Calculated properties

According to r²SCAN, rhombohedral LaScPd₂ (R-3m) has a reflectance (450 nm) of 42 %, a reflectance (550 nm) of 50 %, a reflectance (633 nm) of 59 % and a reflectance (650 nm) of 59 %.
According to r²SCAN, Mn₃PtN antiperovskite has a reflectance (450 nm) of 49 %, a reflectance (550 nm) of 53 %, a reflectance (633 nm) of 53 % and a reflectance (650 nm) of 52 %.